Simulation summary

| Crystal | Space group | Case | Theory | Result |
|---|---|---|---|---|
| trigonal GaAl₂N₃ | P3m1 | -1% uniaxial strain along [0001] | PBEsol on HSE06 bands + spin-orbit coupling | isotropically averaged electron mobility μe at 300 K 515.3 cm2/V·s; electron mobility parallel to the applied stress at 300 K 504.9 cm2/V·s; average μe perpendicular to the stress direction at T = 300 K 520.4 cm2/V·s; one-third of the trace of the hole mobility tensor at 300 K 34.53 cm2/V·s; μh along the stress axis at 300 K 3.016 cm2/V·s; average hole mobility perpendicular to the stress at 300 K 50.29 cm2/V·s |
| rhombohedral CdZnSeTe | R3m | +1.6% biaxial strain in the (10-10) plane | PBEsol on HSE06 bands + spin-orbit coupling | isotropically averaged electron mobility μe at 300 K 842.5 cm2/V·s; directionally averaged electron mobility in the plane of the applied strain at T = 300 K 846.8 cm2/V·s; μn (300 K, normal to strain plane) 833.7 cm2/V·s; one-third of the trace of the hole mobility tensor at 300 K 133.4 cm2/V·s; average hole drift mobility in the plane of strain at 300 K 88.74 cm2/V·s; out-of-plane hole mobility at 300 K (normal to the strain plane) 222.8 cm2/V·s |
| orthorhombic AlBP₂ | Pmc2₁ | - | PBEsol on HSE06 bands + spin-orbit coupling | isotropically averaged electron mobility μe at 300 K 481.9 cm2/V·s; one-third of the trace of the hole mobility tensor at 300 K 588.9 cm2/V·s |
| tetragonal Mg₂ZnO₃ | I4/mmm | -0.8% uniaxial strain along [001] | PBEsol on HSE06 bands + spin-orbit coupling | isotropically averaged electron mobility μe at 300 K 265.6 cm2/V·s; electron mobility parallel to the applied stress at 300 K 260.8 cm2/V·s; average μe perpendicular to the stress direction at T = 300 K 267.9 cm2/V·s |
| ScInN2 | P3m1 | - | PBEsol on HSE06 bands + spin-orbit coupling | isotropically averaged electron mobility μe at 300 K 687.7 cm2/V·s; 300 K electron mobility parallel to the basal plane 841.8 cm2/V·s; electron mobility along the c axis at 300 K 379.5 cm2/V·s; electron mobility parallel to the applied stress at 300 K 841.8 cm2/V·s; average μe perpendicular to the stress direction at T = 300 K 610.6 cm2/V·s; one-third of the trace of the hole mobility tensor at 300 K 17.97 cm2/V·s |
| hexagonal MgZnO₂ | P6₃mc | - | PBEsol on HSE06 bands + spin-orbit coupling | isotropically averaged electron mobility μe at 300 K 240.1 cm2/V·s; 300 K electron mobility parallel to the basal plane 258.1 cm2/V·s; electron mobility along the c axis at 300 K 204.1 cm2/V·s |
| hexagonal CsAlSi | P6̄m2 | - | PBEsol on HSE06 bands + spin-orbit coupling | isotropically averaged electron mobility μe at 300 K 311.3 cm2/V·s; 300 K electron mobility parallel to the basal plane 409.5 cm2/V·s; electron mobility along the c axis at 300 K 114.8 cm2/V·s; one-third of the trace of the hole mobility tensor at 300 K 209.0 cm2/V·s; hole mobility in the ab plane at 300 K 254.2 cm2/V·s; hole mobility along the c axis at 300 K 118.8 cm2/V·s |
| tetragonal Ga₂AlP₃ | I4̄m2 | +2% biaxial strain in the (001) plane | PBEsol on HSE06 bands + spin-orbit coupling | isotropically averaged electron mobility μe at 300 K 348.1 cm2/V·s; directionally averaged electron mobility in the plane of the applied strain at T = 300 K 478.1 cm2/V·s; μn (300 K, normal to strain plane) 88.10 cm2/V·s; one-third of the trace of the hole mobility tensor at 300 K 375.2 cm2/V·s; average hole drift mobility in the plane of strain at 300 K 314.0 cm2/V·s; out-of-plane hole mobility at 300 K (normal to the strain plane) 497.6 cm2/V·s |